Computed values

1. Ba5Cu2 (C2/c): r²SCAN ρλ figure of merit along the worst transport axis 51.2 ×10⁻¹⁶ Ω m², degree of spin polarization of the current 1 %
2. CrH₇Na₃ (Cm, No. 8): r²SCAN mean net atomic charge of Na from Bader analysis 0.85 e, mean net atomic charge of Cr from Bader analysis 1.24 e, mean net atomic charge of H from Bader analysis -0.54 e
3. GaNb₃O₂₄P₆ (R3, No. 146): r²SCAN energy separation ΔE to the next valence band 0.00 eV
4. AgSnP2Se6 (C2): r2SCAN+rVV10 ρλ figure of merit along the worst transport axis 77.8 ×10⁻¹⁶ Ω m²
5. Fe₂Pt (Pnma, No. 62): r²SCAN free-carrier plasma frequency 4.90 eV, RMS Fermi velocity 4.82 ×10⁵ m/s, ρ0λ product 13.6 ×10⁻¹⁶ Ω m², smallest principal plasma frequency 4.47 eV, Drude plasma energy (maximum over directions) 5.12 eV, ρλ product along the best axis 13.0 ×10⁻¹⁶ Ω m²
6. GaCrRuO6 (P42nm): r2SCAN+U Vzz(Ga) 1.47 ×10²¹ V/m², EFG asymmetry parameter η at the Ga site 0.23, size of the Ga NMR quadrupolar coupling CQ 6.07 MHz, highest ν_NQR(Ga) 3.06 MHz, Vzz(Cr) -7.01 ×10²¹ V/m², EFG asymmetry parameter η at the Cr site 0.27
7. As₂CuO₇Zn (P2₁/c, No. 14): r²SCAN energy separation to the next valence band of the same spin 0.00 eV
8. CsRb2Mg2Cl7 (I4/mmm): r2SCAN+rVV10 shifted to the HSE06 gap optical absorption edge at 1 μm⁻¹ (direct transitions only) 6.34 eV, calculated offset of the absorption onset above the band gap 0.26 eV, optical absorption edge at 10 μm⁻¹ (direct transitions only) 7.24 eV, direct-transition absorption coefficient α(589 nm) 0.00 per μm, photovoltaic efficiency limit of a 0.5 μm film from direct optical transitions 0.0 %
9. Ba3Ga2N4 (C2/c): r2SCAN shifted to the HSE06 gap long-wavelength refractive index 2.50, clamped-ion dielectric permittivity ε(∞) 6.26, real part of the complex refractive index at 589 nm 2.71, birefringence in the long-wavelength limit 0.087, Δn at 589 nm 0.133, optical absorption edge at 1 μm⁻¹ (direct transitions only) 2.71 eV
10. C16H20MnN8O6 (P-1): r2SCAN+rVV10 me* (DOS) 4.2 m₀, conduction band effective density of states Nc at room temperature 2.2e+20 per cm³, E(next same-spin CB) − E(lowest CB) 0.29 eV, ΔE from CBM to opposite-spin CBM 0.02 eV, hole effective mass 31 m₀, hole DOS effective mass 10 m₀
11. AlIr₂Mg₂ (Immm, No. 71): r²SCAN ρλ figure of merit along the worst transport axis 22.3 ×10⁻¹⁶ Ω m²
12. RbCmW2O8 (C2/c): r²SCAN hole effective mass at 6° from the a axis 13 m₀, b-axis hole mass mh,b 19 m₀, effective mass of holes at 6° to the ab-plane normal 36 m₀